formula, symmetry, system, functional, remark, result, lab value
Mo2S8TaV, P3m1, "neutral Ta-on-Mo antisite defect (site 2 of 2), 36-atom cell", HSE03, -, maximum atom-resolved spin moment 1.113 μB, -
CoO6ReSr2, P21/c, "(010) face, 11.0 Å film", DFT-r2SCAN, not the ground state; doubtful, avg. NN distance rNN 1.986 Å; distance between the top and bottom atomic planes of the slab 10.56 Å; shortest interatomic distance d_min 1.745 Å, -
MgO2Zn, Pna21, -, DFT-PBEsol, -, average volume per atom 11.9 A^3/atom, -
GaNiSc2, -, "thin (110)-oriented layer, about 9 Å thick (on the ordered crystal's own axes)", DFT-r2SCAN, -, workfunction 3.75 eV, -
Ag2I4Te, I4/m, "(100) face, 4.0 Å film", N12-SX, -, workfunction 5.72 eV, -
NiPt3, Pmmm, "(110) face, 6.6 Å film", DFT-HSE06, -, average DOS within approximately ±0.2 eV of the Fermi level 0.426 states/eV per atom; spin polarization ratio near the Fermi energy -46.80 %; maximum atom-resolved spin moment 1.477 μB, -
Al2CdSc, I4/mmm, -, DFT-PBEsol, -, formation enthalpy -0.34 eV/atom, -
Ba3Pd2Zn4, C2/m, -, r2SCAN+SOC, -, average DOS within approximately ±0.2 eV of the Fermi level 0.644 states/eV per atom, -
Pb4CdS5, I4, "(110) surface, 12.9 Å film", DFT-r2SCAN, -, calculated E_gap 1.69 eV, -
SSb2Y3, P-3m1, "substitutional Pb impurity at the Sb site, 1 in 8", HSEsol, -, average DOS within approximately ±0.4 eV of the Fermi level 0.234 states/eV per atom, -
CuIn, I4/m, "(100) face, 9.4 Å film", r2SCAN+SOC, -, calculated E_gap 0.00 eV, -
rhombohedral graphite (C), R-3m, "Se substituting for C, 1 in 50", optB88-vdW, -, calculated max. energy gap near EF 0.384 eV; calculated energy gap between occupied and unoccupied states 0.384 eV, undoped C (phase not stated): band gap = 5.2 eV
CrFe3Nb2, R-3m, -, PBEsol+DMFT, -, highest long-lived on-site d-electron moment in the paramagnetic (PM) phase 0.410 μB; maximum instantaneous local moment of a d shell 1.979 μB; mass enhancement m*/m 1.428, -
O12Y4Zr3, P-1, "substitutional S impurity at the O site (site 1 of 6), 1 in 24", r2SCAN+D3(BJ), doubtful: it includes the strain energy of another functional's geometry, substitution energy 3.50 eV, -
Li2MnO4Si, Pmn21, "substitutional Bi impurity at the Mn site, 1 in 4", r2SCAN+rVV10, -, net spin magnetisation per cell 16 μB; maximum atom-resolved spin moment 4.244 μB, -
Hg2S3TeZn2, P3m1, "(11-20) face, 10.1 Å film", HISS, doubtful: it includes the strain energy of another functional's geometry, surface energy 0.08 J/m2, -
CN5Nb2Ti4, C2/m, "(100) face, 9.1 Å film", r2SCAN+D3(BJ), -, average DOS within approximately ±0.2 eV of the Fermi level 0.444 states/eV per atom, -
Al15Ga6P19Si2, P1, far pair, DFT-HSE06, -, calculated energy gap between occupied and unoccupied states 0.000 eV, -
C3Ge2Si3, Amm2, "neutral Si-on-C antisite defect (site 2 of 2), 32-atom cell, from the pure elements", DFT-r2SCAN, doubtful: it includes the strain energy of another functional's geometry, ΔEf 0.76 eV, -
BaGe2Mg2, I4/mmm, "substitutional Sn impurity at the Mg site, 1 in 10", DFT-HSE06, -, substitution energy 0.91 eV, -
AsLa5P4, -, "thin (001)-oriented layer, about 11 Å thick ({110} on the underlying cubic axes), with Sc for the outermost La", DFT-PBEsol, -, avg. NN distance rNN 2.771 Å; distance between the outermost atomic planes 8.190 Å; substituent–host NN distance in the slab 2.590 Å, -
AuPtW, P4/nmm, "(100) face, 4.2 Å film", DFT-PBEsol, doubtful, average DOS within approximately ±0.2 eV of the Fermi level 0.800 states/eV per atom, -
HBiSe2O6, Cmc21, "sheet, 1 layer", rVV10, doubtful, electron affinity (EA) 2.98 eV, -
MgTi5, P-6m2, "(11-20) face, 4.4 Å film", DFT-r2SCAN, -, avg. NN distance rNN 2.744 Å; distance between the top and bottom atomic planes of the slab 3.402 Å; shortest interatomic distance d_min 2.657 Å, -
As2BaMnO8, C2/m, "neutral O vacancy defect (site 1 of 3), 36-atom cell, from the pure elements", r2SCAN+rVV10, not the ground state; doubtful: it includes the strain energy of another functional's geometry, ΔEf 2.58 eV, -
S4SnTe, P2/m, "freestanding sheet, 2 layers", rVV10, -, cleaving energy 0.38 J/m2, -
O6Ti2V, Pnnm, "(001) face, 12.4 Å film", DFT-r2SCAN, -, electron affinity (EA) 3.92 eV, -
CrMo, Fd-3m, "(311) face, 7.2 Å film", mBEEF, doubtful: it includes the strain energy of another functional's geometry, surface energy 3.33 J/m2, -
Ni2Pt2W, C2/m, "(001) face, 8.6 Å film", DFT-r2SCAN, -, avg. NN distance rNN 2.559 Å; distance between the top and bottom atomic planes of the slab 7.487 Å; shortest interatomic distance d_min 2.552 Å, -
YNi2Cu, R-3m, -, PET-OMat-S (machine-learned potential), without LO-TO splitting, highest phonon wavenumber at q = 0 (without LO–TO splitting) 270 cm-1, -
GePtSi2Zr2, Pmn21, "(100) face, 4.0 Å film", DFT-r2SCAN, -, average DOS within approximately ±0.2 eV of the Fermi level 0.623 states/eV per atom, -
CoMn4Ni3, Fmm2, -, MEAM (force field), not the ground state, bulk modulus K 161 GPa, -